Simulation summary

Cd2Mg2STe3 [Amm2]
functional: r2SCAN
electron effective mass: 0.18 mₑ